tetragonal perovskite PTO / r2SCAN / mean energy of the longitudinal polar phonons: 65 meV
Mg₂Se₅Zn₃ [R3m, no. 160] / PBE / mean energy of the longitudinal polar phonons: 32 meV